DFT results

Compound	Symmetry	Theory	Remark	Formation energy [eV/atom]
monoclinic Ca₄Al₃GaO₁₀	C2/m	PBEsol	-	-2.91
triclinic BiP₃O₄F₄	P1	r2SCAN+D4	-	-2.02
hexagonal ZrPdSn	P6₃/mmc	MS1	-	-0.81
orthorhombic CdZn₃S₄	Amm2	PBEsol	-	-0.76
cubic VRe	Pm-3m	RPA@r2SCAN	-	-0.37
trigonal GeBi₄STe₆	P-3m1	rVV10	-	-0.25
trigonal SrGaPO	P3m1	PBEsol	-	-1.64
trigonal HfSnTe₄	P3m1	r2SCAN+rVV10	doubtful: it includes the strain energy of another functional's geometry	-0.55